Simulation summary

Task: estimate the r2SCAN+rVV10 result for an F atom (bonded to Mo, and to 2 Zn of the surface) of intact adsorbed MoF6 on fluorinated wurtzite ZnO(10-10), with 11.9 F per nm² (coverage 0.75 per nm²) (remark: the surface is metastable, as it has a lower form; partly dissociated, with a bond stretched by over 18%; at best metastable, as a reacted form is lower; a bond of the surface opens).
Answer: bond length F-Mo 2.26 Å, shortest bond length F-Zn (to the surface) 2.03 Å, longest bond length F-Zn (to the surface) 2.05 Å and height above the adsorbate-free surface's top heavy atom -1.5 Å